First-principles data

formula & system & theory & remark & result \\
\hline
clean ruthenium (0001) surface & reaction Ta(NtBu)(NMe2)3 → Ta(NtBu)(NMe2)2* + NMe2* (Ta(NtBu)(NMe2)3 = (tert-butylimido)tris(dimethylamido)tantalum) at a full inhibitor layer of (dimethylamino)trimethylsilane (bound by SiMe3(NMe2) → SiC5H14N* + ½ H2; 1.9 per nm²), 1.57 nm² cell, gas at 10 Pa & transition-state theory on rev-vdW-DF2//r2SCAN+rVV10 & not checked against measurements; from a constrained structure, not a true saddle; the inhibitors move aside, over an unknown barrier; the product can fall back, so it assumes a further step that takes 1 s; with estimated vibrations & lg(r_net / s⁻¹) per site, competing pathways excluded, T = 150 °C -36.3; lg(r_net / s⁻¹) per site, competing pathways excluded, T = 250 °C -33.0; lg(r_net / s⁻¹) per site, competing pathways excluded, T = 350 °C -30.7 \\
clean tungsten (110) surface & reaction Mo(PhEt)2 → C16H19Mo* + H* (by C-H scission; Mo(PhEt)2 = bis(ethylbenzene)molybdenum) at a full inhibitor layer of butylphosphonic acid (bound by BuPO3H2 → PC4H10O3* + ½ H2; 5.4 per nm²), less one molecule per cell,, 1.48 nm² cell, gas at 10 Pa & transition-state theory on rev-vdW-DF2//r2SCAN+rVV10 & not checked against measurements; an unconfirmed saddle; assumes that the H is carried off; the reference layer relaxed to a lower form; with estimated vibrations & lg(r_net / s⁻¹) per site, competing pathways excluded, T = 150 °C -24.7; lg(r_net / s⁻¹) per site, competing pathways excluded, T = 250 °C -20.6; lg(r_net / s⁻¹) per site, competing pathways excluded, T = 350 °C -17.7 \\
bare TiN(100) slab & reaction MoOF4 → MoOF3* + F* at a full inhibitor layer of butanethiol (bound by BuSH → C4H9S* + ½ H2; 5.6 per nm²), less one molecule per cell,, 1.78 nm² cell, gas at 10 Pa & transition-state theory on rev-vdW-DF2//r2SCAN+rVV10 & not checked against measurements; from a constrained structure, not a true saddle; the adsorbed precursor is ionized, so this holds only at about one per cell; the inhibitors move aside, over an unknown barrier; the product can fall back, so it assumes a further step that takes 1 s; the reference layer relaxed to a lower form; the top may be a constrained point on the way into the layer; with estimated vibrations & lg(r_net / s⁻¹) per site, competing pathways excluded, T = 250 °C 0.9; lg(r_net / s⁻¹) per site, competing pathways excluded, T = 400 °C -2.5; lg(r_net / s⁻¹) per site, competing pathways excluded, T = 550 °C -4.6 \\
a-Si3N4 with 4.3 NH2/nm² and 4.3 NH/nm² & reaction [C4H7O2]* + Ru(EtCp)2 → EtCp* + [C4H7O2]Ru(EtCp) (Ru(EtCp)2 = bis(ethylcyclopentadienyl)ruthenium) at a full inhibitor layer of butanoic acid (bound by nPrCOOH + NH2* → C4H7O2* + NH3; 4.3 per nm²), 1.16 nm² cell, gas at 10 Pa & transition-state theory on HSE06-D3(BJ)//r2SCAN+rVV10 & not checked against measurements; from a constrained structure, not a true saddle; its edge-sharing tetrahedra may be unusually reactive; one patch of a glass that a learned potential made; the final products' energy is unknown; the slab has a lower form; with estimated vibrations & lg(r_net / s⁻¹) per site, competing pathways excluded, T = 150 °C -95.1; lg(r_net / s⁻¹) per site, competing pathways excluded, T = 250 °C -77.2; lg(r_net / s⁻¹) per site, competing pathways excluded, T = 350 °C -65.0 \\